HSE06 run on GaN, B-on-Ga substitution complexed with a B-on-Ga substitution, charge +1, spin 1/2, about C1 symmetry, nucleus: Ga with 4 N at 1.93 to 1.99 Å, 4.36 Å from the atom with the most spin (remark: the isotropic part lacks core polarization) finished: principal ⁶⁹Ga hyperfine value (smallest in size) = 30.1 MHz, principal ⁶⁹Ga hyperfine value (middle in size) = 30.2 MHz, principal ⁶⁹Ga hyperfine value (largest in size) = 52.1 MHz
HSE06 run on zinc-blende GaP (F-43m), interstitial H, charge 0, spin 1/2, about C3v symmetry, nucleus: Ga with 4 P at 2.35 to 2.38 Å and 1 H at 2.53 Å, 3.9 Å from the atom with the most spin, mean of 3 alike (remark: this charge is never the stable one; the isotropic part lacks core polarization) finished: principal ⁶⁹Ga hyperfine value (smallest in size) = 233 MHz, principal ⁶⁹Ga hyperfine value (middle in size) = 233 MHz, principal ⁶⁹Ga hyperfine value (largest in size) = 258 MHz
HSE06 run on β-Ga2O3 (C2/m), N on O's site next to N on O's site, charge +1, spin 1/2, on the O site with 3 Ga at a mean 1.87 Å and the O site with 3 Ga at a mean 1.87 Å, about C2h symmetry, nucleus: Ga with 4 O at 1.83 to 1.86 Å, 4.16 Å from the atom with the most spin, mean of 4 alike (remark: this charge is never the stable one; the isotropic part lacks core polarization) finished: principal ⁶⁹Ga hyperfine value (smallest in size) = -2.24 MHz, principal ⁶⁹Ga hyperfine value (middle in size) = -2.75 MHz, principal ⁶⁹Ga hyperfine value (largest in size) = -2.86 MHz
HSE06 run on GaAs, N-on-As substitution complexed with a Ga vacancy, charge -2, spin 1/2, about C1 symmetry, nucleus: Ga with 4 As at 2.44 to 2.47 Å, 2.44 Å from the atom with the most spin (remark: the isotropic part lacks core polarization) finished: principal ⁶⁹Ga hyperfine value (smallest in size) = -34.1 MHz, principal ⁶⁹Ga hyperfine value (middle in size) = -39.8 MHz, principal ⁶⁹Ga hyperfine value (largest in size) = -42.1 MHz
HSE06 run on InGaZnO4 (P2/m), vacancy of Zn next to a vacancy of Zn, Ga and Zn ordered in rows, charge -1, spin 1/2, about C1 symmetry, nucleus: Ga with 4 O at 1.83 to 1.88 Å, 3.96 Å from the atom with the most spin (remark: the isotropic part lacks core polarization) finished: principal ⁶⁹Ga hyperfine value (smallest in size) = 0.02 MHz, principal ⁶⁹Ga hyperfine value (middle in size) = -0.03 MHz, principal ⁶⁹Ga hyperfine value (largest in size) = 1.49 MHz